Simulation summary

DFT (LDA) predicts that ordered Ba1.5Ca0.5ZnN2 (Amm2) has an electron effective mass of 1.16 m_e. PW91 predicts that a substitutional Au impurity at the Ni site (Au_Ni) in B20 NiSi (x_Au = 25%) has a density of states within about 0.4 eV of the Fermi level of 0.408 states/eV per atom. WC gives an atomically thin sheet of InTe an ionization potential of 5.42 eV. DFT (PBEsol) predicts that a substitutional In impurity at the Li site (In_Li) in LiMg2Pt (R-3m) (+2% (111) epitaxial strain, dopant fraction 1/8) (remark: doubtful: it includes the strain energy of another functional's geometry) has a substitution energy of 0.48 eV. r2SCAN+D3(BJ) gives GeSe6Sn2 (P-31m) a lattice constant a of 6.497 Å, a lattice constant c of 6.216 Å, a density of 5.728 g/cm³, a mean distance to the nearest neighbour of 2.607 Å and a mean spacing of the layers of 6.216 Å. r2SCAN+rVV10 gives CuO4Sn3 (Pmm2) a density of states within about 0.2 eV of the Fermi level of 0.209 states/eV per atom. LDA+SOC gives ordered GaSb0.75P0.25 (P-43m) a density of states within about 0.4 eV of the Fermi level of 0.053 states/eV per atom. HSE06@PBE gives Ga4Al2As5P (P1) a computed band gap of 1.79 eV. DFT (LDA) predicts that the (100) surface plane of Ga2Te5 (I4/m) (t_film = 3.9 Å) (remark: doubtful: it includes the strain energy of another functional's geometry) has a surface energy of 0.44 J/m2. DFT (LDA) predicts that face-centered cubic Cu has a density of states within about 0.4 eV of the Fermi level of 0.309 states/eV per atom. DFT (PBE) gives ordered CdInAl0.5Ga0.5O4 (C2/m) a density of 6.252 g/cm³, a mean distance to the nearest neighbour of 2.044 Å, a lattice constant a of 10.90 Å, a lattice constant b of 6.466 Å, a lattice constant c of 6.195 Å and a β of the conventional cell of 124.3 °. rVV10 predicts that an atomically thin sheet of C (R-3m) (2L) (remark: doubtful: the cell's symmetry or starting geometry may have kept it from a lower structure) has a cleavage energy of 0.45 J/m2. DFT (r2SCAN) predicts that a substitutional Sb impurity at the Sn site (Sb_Sn) in cubic Nb3Sn (x_Sb = 25%) (remark: doubtful) has a density of states within about 0.4 eV of the Fermi level of 0.901 states/eV per atom. rev-vdW-DF2 predicts that CrNbSe4 (P2/m) has a mean spacing of the layers of 6.148 Å. DFT (PBE) predicts that FeSe (P4/nmm) (remark: doubtful) has a density of states within about 0.2 eV of the Fermi level of 0.757 states/eV per atom and a mean Fermi velocity of 2.450 10⁵ m/s. vdW-DF-cx gives the (010) surface plane of Be4Mg2NP3 (Cm) (t_film = 3.5 Å) an electron affinity of 2.88 eV.